DFT results

Sc2Pd3Au2 (C2/m); r2SCAN; Sc–Pd nearest-neighbor distance 2.75 Å; Pd–Au nearest-neighbor distance 2.84 Å
YBiOSe2 (P4/nmm, no. 129); r²SCAN+rVV10; Y–O nearest-neighbor distance 2.27 Å; Bi–Se nearest-neighbor distance 2.64 Å
Sc4NiRh3 (P4/mmm); r2SCAN; Sc–Ni nearest-neighbor distance 2.74 Å; Sc–Rh nearest-neighbor distance 2.77 Å
Ba2CrO4 (P21/c, no. 14); r²SCAN+U; Cr–O nearest-neighbor distance 1.75 Å; Ba–O nearest-neighbor distance 2.58 Å
Mg2Ga3Al3 (Pmmm); r2SCAN; Ga–Al nearest-neighbor distance 2.86 Å; first-neighbor distance r(Al–Al) 2.87 Å; Mg–Ga nearest-neighbor distance 2.87 Å
Cs2EuI4 (I4/mmm, no. 139); r²SCAN+rVV10; Eu–I nearest-neighbor distance 3.12 Å; Cs–I nearest-neighbor distance 3.74 Å
Sc2Mg2Zn15 (R-3m, no. 166); r2SCAN; first-neighbor distance r(Zn–Zn) 2.49 Å; Mg–Zn nearest-neighbor distance 2.68 Å; Sc–Zn nearest-neighbor distance 3.05 Å
V2Cr8Fe (C2/m, no. 12); r2SCAN; first-neighbor distance r(Cr–Cr) 2.51 Å; Cr–Fe nearest-neighbor distance 2.55 Å; V–Cr nearest-neighbor distance 2.55 Å
CuPdCl4 (P-1, no. 2); r²SCAN+rVV10; Cu–Cl nearest-neighbor distance 2.27 Å; Pd–Cl nearest-neighbor distance 2.30 Å
AgAuZn6 (P-6m2); r2SCAN; first-neighbor distance r(Zn–Zn) 2.71 Å; Ag–Zn nearest-neighbor distance 2.73 Å; Au–Zn nearest-neighbor distance 2.75 Å
KPdPS4 (P42/mnm, no. 136); r²SCAN+rVV10; P–S nearest-neighbor distance 2.04 Å; Pd–S nearest-neighbor distance 2.33 Å; K–S nearest-neighbor distance 3.25 Å
Y3ScP4 (Cmmm, no. 65); r2SCAN; Sc–P nearest-neighbor distance 2.74 Å; Y–P nearest-neighbor distance 2.80 Å